At the r2SCAN level, the (001) surface of ZrTiNi2Cu2Al2 (P-4m2) (ending in ZrAl over NiCu) shows a work function of 3.8 eV.